Simulation summary

* Sr2ZrPdO6 in Fm-3m: DFT (LDA) (remark: doubtful) conduction-band effective mass 0.39 m_e
* Ag2GaBSe2S2 in C2: DFT-r2SCAN conduction-band effective mass 0.17 m_e